Q: What does rev-vdW-DF2//r2SCAN+rVV10 give for the reaction In(CH3)3(g) → In(CH3)2* + CH3* (dissociative adsorption; In(CH3)2 goes to the P atom and CH3 to the In atom) at the two atoms of one dimer (bare In and bare P) on clean InP(001)-(2×4) in the mixed-dimer model (2.77 nm² supercell) (remark: not checked against measurements)?
A: The adsorption energy before reaction (negative if bound) is -0.77 eV and the reaction energy (from the separated reactants to the product) is -1.17 eV.

Q: What does HSE06-D3(BJ)//r2SCAN+rVV10 give for the reaction OH* + EtSH → SEt* + H2O (surface group's replacement) on hydroxylated α-Al2O3(0001) with 15.3 bridging OH/nm² (1.37 nm² supercell) (remark: not checked against measurements)?
A: The adsorption energy before reaction (negative if bound) is -0.60 eV and the reaction energy (from the separated reactants to the separated products, at the best site found) is 0.95 eV.

Task: estimate the RPBE//r2SCAN+rVV10 result for the reaction SiH4(g) → SiH3* + H* (dissociative adsorption) at two bonded surface atoms (bare Ge and bare Ge) on otherwise H-covered Ge(110) (1.36 nm² cell) (remark: not checked against measurements).
Answer: adsorption energy before reaction (negative if bound) 0.18 eV and reaction energy (from the separated reactants to the product) -0.78 eV

Task: estimate the rev-vdW-DF2//r2SCAN+rVV10 result for the etch step *HfCl + HCl(g) → *HfCl-Cl + H (on 1 O) (HCl splitting its H-Cl bond; once the site has reacted with 1 HCl) on clean m-HfO2(-111) (1.31 nm² supercell) (remark: not checked against measurements).
Answer: adsorption energy before reaction (negative if bound) -0.69 eV

Task: estimate the r2SCAN+rVV10 result for the reaction PH3(g) → PH2* + H* (dissociative adsorption) at the two atoms of the upper terrace's last dimer (bare Si and bare Si) on stepped Si(001)-(2×1) with rebonded SB steps, H-terminated except at the reaction site (4.73 nm² supercell) (remark: not checked against measurements).
Answer: adsorption energy before reaction (negative if bound) -0.92 eV and reaction energy (from the separated reactants to the product) -2.35 eV

Task: estimate the RPBE//r2SCAN+rVV10 result for the etch step CH3Cl(g) → CH3 (on 3 Nb) + Cl (on 3 Nb) (CH3Cl breaking its C-Cl bond) on bare Nb(110) surface (1.23 nm² supercell) (remark: not checked against measurements).
Answer: adsorption energy before reaction (negative if bound) -0.08 eV and reaction energy (from the separated reactants to the product) -2.77 eV

Q: What does rev-vdW-DF2//r2SCAN+rVV10 give for the reaction In(CH3)3(g) + H* → In(CH3)2* + CH4(g) (exchange with a surface group; the molecule's C atom bonds to the surface group's H atom, and the rest of the molecule stays on the surface) at a surface P atom on H-covered In0.5Ga0.5P(001)-2×2 (one H on each dimer, 1.28 nm² cell) (remark: not checked against measurements; one random arrangement of the alloy)?
A: The adsorption energy before reaction (negative if bound) is -0.89 eV, the reaction energy (from the separated reactants to the separated products) is -1.24 eV, the reaction energy (from the separated reactants to the adsorbed products, before desorption) is -1.41 eV and the desorption energy of the gaseous product is 0.17 eV.

Q: What does rev-vdW-DF2//r2SCAN+rVV10 give for the ligand transfer F* + HCl → Cl* + HF, which hands Cl to a top Zr atom (originally bonded to 5 F and 3 O) on fluorinated monoclinic ZrO2(-111), with 18.0 F per nm² (1.33 nm² cell) (remark: not checked against measurements; the starting site has a lower form; the surface is metastable, as it has a lower form)?
A: The adsorption energy before reaction (negative if bound) is -0.28 eV.

Q: What does r2SCAN+rVV10 give for the reaction Al(CH3)3(g) → Al(CH3)2* + CH3* (dissociative adsorption; Al(CH3)2 goes to the As atom and CH3 to the In atom) at two bonded surface atoms (bare In and bare As) on clean InAs(110) (1.57 nm² cell) (remark: not checked against measurements)?
A: The adsorption energy before reaction (negative if bound) is -1.25 eV and the reaction energy (from the separated reactants to the product) is -1.05 eV.

Task: estimate the r2SCAN+rVV10 result for the reaction O-H* + SiH3(NMe2) → O-SiH3* + HNMe2 (first ligand exchange) on hydroxylated α-cristobalite SiO2(101) (single silanols, 4.9 OH/nm²) (cell area 1.63 nm²) (remark: not checked against measurements).
Answer: adsorption energy before reaction (negative if bound) -0.73 eV, reaction energy (from the separated reactants to the separated products) -0.58 eV, reaction energy (from the separated reactants to the separated products, at the best site found) -0.65 eV, reaction energy (from the separated reactants to the adsorbed products, before desorption) -1.36 eV and desorption energy of the gaseous product 0.78 eV

Q: What does RPBE//r2SCAN+rVV10 give for the etch step (*Ge)(*GeH)(*Si)SiF + HF(g) → (*Ge)(*Si)SiF2 + *GeH2 (HF breaking the Si-Ge dimer bond) on H-terminated Si0.5Ge0.5(100)-(2×1) surface with one H per dimer atom (bonded neighbors of one Si in the initial state: F (1.61 Å), Si (2.36 Å), Ge (2.39 Å), Ge (2.45 Å), lateral cell area 1.22 nm²) (remark: not checked against measurements; one random arrangement of the alloy)?
A: The adsorption energy before reaction (negative if bound) is -0.06 eV and the reaction energy (from the separated reactants to the product) is -0.93 eV.

Task: estimate the HSE06-D3(BJ)//r2SCAN+rVV10 result for the reaction O-Hf(NEtMe)3* + H2O → O-Hf(NEtMe)2(OH)* + HNEtMe (co-reactant's ligand exchange; following O-H* + Hf(NEtMe)4 → O-Hf(NEtMe)3* + HNEtMe; the grafted Hf is bonded to one O and one OH of the surface) on hydroxylated h-La2O3(0001) with 10.0 OH/nm² (1.20 nm² supercell) (remark: not checked against measurements).
Answer: adsorption energy before reaction (negative if bound) -0.84 eV, reaction energy (from the separated reactants to the separated products) -0.43 eV, reaction energy (from the separated reactants to the adsorbed products, before desorption) -1.05 eV and desorption energy of the gaseous product 0.61 eV

Q: What does ωB97M-V//r2SCAN+rVV10 give for the ligand transfer F* + HCl → Cl* + HF, which hands Cl to a top Al atom (originally bonded to 5 F) on α-AlF3(11-20) (1.39 nm² cell) (remark: not checked against measurements)?
A: The adsorption energy before reaction (negative if bound) is -0.73 eV, the reaction energy (from the separated reactants to the separated products) is 0.24 eV, the reaction energy (from the separated reactants to the adsorbed products, before desorption) is -0.95 eV and the desorption energy of the gaseous product is 1.19 eV.

Task: estimate the HSE06-D3(BJ)//r2SCAN+rVV10 result for the reaction N2H4(g) → NH2* + NH2* (dissociative adsorption; NH2 goes to the Ga atom and NH2 to the N atom) at two top atoms that surface each other across a trough (bare Ga and bare N) on bare GaN(10-10) (1.32 nm² supercell) (remark: not checked against measurements).
Answer: adsorption energy before reaction (negative if bound) -2.11 eV and reaction energy (from the separated reactants to the product) -1.59 eV

Q: What does ωB97M-V//r2SCAN+rVV10 with a CCSD(T) cluster correction give for the reaction Si2H6(g) + H* → SiH3* + SiH4(g) (exchange with a surface group; the molecule's Si atom gives one of its own H atoms to the leaving group, and takes the surface's) at a surface Si atom on H-covered Si0.75Ge0.25(001)-(2×1) under −1.0% epitaxial strain, commensurate with Si (2.36 nm² supercell) (remark: not checked against measurements; one random arrangement of the alloy)?
A: The adsorption energy before reaction (negative if bound) is -0.48 eV, the reaction energy (from the separated reactants to the separated products) is -0.34 eV, the reaction energy (from the separated reactants to the adsorbed products, before desorption) is -0.55 eV and the desorption energy of the gaseous product is 0.21 eV.

Q: What does r2SCAN+rVV10 give for the reaction SiH3(g) + H* → SiH4(g) (abstraction by a radical) at a surface C atom at a step's edge on bilayer-stepped 4H-SiC(0001):H surface (2.62 nm² supercell) (remark: not checked against measurements)?
A: The adsorption energy before reaction (negative if bound) is -0.21 eV, the reaction energy (from the separated reactants to the separated products) is 0.42 eV, the reaction energy (from the separated reactants to the adsorbed products, before desorption) is 0.22 eV and the desorption energy of the gaseous product is 0.20 eV.